Simulation summary

At the DLPNO-CCSD(T)/CBS//B3LYP-D4 plus ωB97M-V/SMD solvation level, the aqueous oxidation of the Si-Si bond of SiF3-SiH2BH3⁻ (a cluster model of boron-doped silicon) by HO2⁻ (3 further explicit waters, etchant at 1 mol/L, multistep oxidation) (remark: this method missed its lab check; no saddle was found, so a constrained structure stands in for it; continuum solvation is poor at so high a charge) shows a Gibbs energy of activation Δ‡G for TS1 measured from the isolated reactants (formation of the Si-O bond, 25 °C) of 28.6 kJ mol⁻¹.

At the r2SCAN level, N on O's site near the interface of amorphous HfO2 on amorphous InGa3Zn2O8 (2.3 Å into the amorphous InGa3Zn2O8 from interface 1, at a site bonded to 2 Ga + 1 In, Fermi level at the VBM of amorphous InGa3Zn2O8, against N2 molecules and O2 molecules) (remark: one site in one model; includes a wider rearrangement of the stack; not checked against measurements) shows a defect formation energy in charge state 0 of 4.29 eV.

At the r2SCAN on HSE06 geometries level, a complex of a vacant oxygen site and silicon at the aluminum position in theta-Al$_{2}$O$_{3}$ (charge 0, spin 1/2, on the Al site with 4 O at a mean 1.77 Å and the O site with 3 Al at a mean 1.79 Å, about C1 symmetry, nucleus: O with 3 Al at 1.76 to 1.86 Å, 3.36 Å from the atom with the most spin) shows an electric quadrupole interaction constant eQV_zz/h of O-17 of 4.09 MHz and a Voronoi spin population of the atom of 0.022 electrons.

At the rev-vdW-DF2//r2SCAN+rVV10 level, the reaction F* + SiMe3* → SiMe3F (ligand's removal by a reducing agent's fragment; following SiMe3F → SiMe3* + F*; the grafted Si is bonded to one Ir of the surface) on clean Ir(111) (1.02 nm² cell) (remark: not checked against measurements; other bonds change too) shows an energy barrier of the reverse surface reaction, from adsorbed products of 1.10 eV.